DFT results

With DD-PBE0 on HSE06 geometries, we obtain for a defect pair of an In-for-Hf substitution and a Zr-for-Hf substitution in monoclinic hafnium(IV) oxide [P2_1/c] (0 charge state, S = 1/2, symmetry close to C1) a net spin on all the Hf atoms of -0.03 electrons, a net spin on all the In atoms of 0.00 electrons, a net spin on all the O atoms of 1.03 electrons and a net spin on all the Zr atoms of 0.00 electrons.